Crystal & Space group & Theory & Volume [Å³ per atom] \\
\hline
monoclinic intermetallic Ni₂RhAl₅ & P2 & PBEsol & 13.3 \\
trigonal intermetallic W₂Co₈NiGa & P3m1 & PBEsol & 11.3 \\